Q: What does rSCAN give for chalcopyrite LiAlTe₂?
A: The hole mass (harmonic mean over directions) is 0.461 m_e.

Task: estimate the r²SCAN result for YGa₂AlN₄ (space group I4̄).
Answer: hole mass (harmonic mean over directions) 1.743 m_e, shear modulus (Hill average) 63.99 GPa, Young's modulus (Hill average) 170.5 GPa, elastic constant C11 235.8 GPa and elastic constant C12 135.7 GPa

Q: What does r²SCAN give for Pb₂BiNbO₆ (space group C2/m)?
A: The hole mass (harmonic mean over directions) is 0.488 m_e.

Task: estimate the BLYP result for Mg3N2 (space group P-3m1) (+3% biaxial strain in the (11-20) plane, other dimensions held).
Answer: hole mass (harmonic mean over directions) 0.365 m_e, energy relative to the unstrained cell 14.62 meV/atom and mean in-plane stress, positive in tension 6.107 GPa

Q: What does vdW-DF give for HfSn₂SSe₅ (space group P3m1) (ε_[11̄00] = -1.5%, uniaxial)?
A: The hole mass (harmonic mean over directions) is 0.518 m_e.

Task: estimate the optB86b-vdW result for Sr2Al3GaSe8 (space group Pm).
Answer: hole mass (harmonic mean over directions) 0.703 m_e

Task: estimate the r²SCAN result for Cu₂SiSe₃ (space group Cc).
Answer: hole mass (harmonic mean over directions) 0.291 m_e

Task: estimate the r2SCAN+D3(BJ) result for As2S3 (space group Pnma) (on the lattice of As2Se3).
Answer: hole mass (harmonic mean over directions) 1.622 m_e

Task: estimate the r²SCAN result for ordered GeS₀.₅Se₀.₂₅Te₀.₂₅ (space group R3m).
Answer: hole mass (harmonic mean over directions) 0.486 m_e

Task: estimate the LAK result for BaMgAg2Nb2O8 (space group P-3) (remark: doubtful).
Answer: hole mass (harmonic mean over directions) 3.083 m_e

Task: estimate the MGGAC result for RbHg₂ScTe₄ (space group I222).
Answer: hole mass (harmonic mean over directions) 1.319 m_e

Task: estimate the r²SCAN result for SrBiO₃ (space group P2₁/c) (+3% (010) biaxial strain, out-of-plane dimension fixed) (remark: doubtful).
Answer: hole mass (harmonic mean over directions) 0.972 m_e

Q: What does BLYP+D3(BJ) give for ordered Cd₀.₅Zn₀.₅Te (space group Pna2₁) (under uniaxial strain of -3.6% in the [001] direction, other dimensions fixed)?
A: The hole mass (harmonic mean over directions) is 0.185 m_e.

Q: What does PBEsol give for Al₇P₆Sb (space group Cm) (ε_[010] = +0.75%, uniaxial)?
A: The hole mass (harmonic mean over directions) is 0.353 m_e, the energy relative to the unstrained cell is 0.410 meV/atom and the uniaxial stress, positive in tension is 0.849 GPa.

Task: estimate the LDA result for alpha-V₂O₅ (space group Pmmn) (shear strain of +4.5% between the [001] and [010] directions).
Answer: hole mass (harmonic mean over directions) 2.482 m_e

Task: estimate the LAK result for Sr₄TiGeO₈ (space group Cmmm) (remark: doubtful).
Answer: hole mass (harmonic mean over directions) 1.488 m_e